Simulation summary

## NbW3Se8 (space group P-6m2), ε_biax = +3% in the (0001) plane, all other strains zero
rVV10 results
density of states within about 0.4 eV of the Fermi level: 0.245 states/eV per atom
energy relative to the unstrained cell: 23.47 meV/atom
mean in-plane stress, positive in tension: 5.414 GPa

## Hg2Re2O7 (space group Fd-3m)
DFT-PBEsol results
density of states within about 0.4 eV of the Fermi level: 0.581 states/eV per atom
spin polarisation near the Fermi level: -0.47 %
largest spin moment on one atom: 0.387 μB

## Mo3ReS8 (space group Pmm2)
r2SCAN+D3(BJ) results
density of states within about 0.4 eV of the Fermi level: 0.255 states/eV per atom

## Ag5InPO6 (space group P312), fixed Ag5InAsO6 cell
DFT-PBEsol results
density of states within about 0.4 eV of the Fermi level: 0.158 states/eV per atom

## Pd5Al3 (space group Pbam), ε_biax = +3% in the (010) plane, all other strains zero
DFT-PBEsol results
density of states within about 0.4 eV of the Fermi level: 0.345 states/eV per atom
energy relative to the unstrained cell: 29.14 meV/atom
mean in-plane stress, positive in tension: 10.09 GPa

## SnSi5C4Ge2 (space group P3m1)
DFT-PBE results
density of states within about 0.4 eV of the Fermi level: 0.156 states/eV per atom

## MoReS2Te2 (space group Imm2)
vdW-DF-C09 results
density of states within about 0.4 eV of the Fermi level: 0.409 states/eV per atom

## Ti4Mo4C5 (space group Cm), +2% biaxial strain parallel to (010)
DFT-PBE results
density of states within about 0.4 eV of the Fermi level: 0.540 states/eV per atom
energy relative to the unstrained cell: 12.71 meV/atom
mean in-plane stress, positive in tension: 8.202 GPa

## TiSnS4 (space group Cm), -3% biaxial strain parallel to (100)
PBE+D3(BJ) results
density of states within about 0.4 eV of the Fermi level: 0.181 states/eV per atom
energy relative to the unstrained cell: 17.43 meV/atom
mean in-plane stress, positive in tension: -4.592 GPa

## NbMoSe2S2 (space group P3m1), P3m1 atomic arrangement with 40% mixed pairs
PBE+D3(BJ) results
density of states within about 0.4 eV of the Fermi level: 0.378 states/eV per atom

## ZrTa3Nb4N8 (space group P3m1), pressure: 12 GPa
MS2 results
density of states within about 0.4 eV of the Fermi level: 0.214 states/eV per atom

## TaV5CN5 (space group P3m1)
DFT-PBEsol results
density of states within about 0.4 eV of the Fermi level: 0.706 states/eV per atom